Calculated properties

Sc3Pd2Cu (space group P4/mmm) by SG4 => density of states within about 0.2 eV of the Fermi level 0.676 states/eV per atom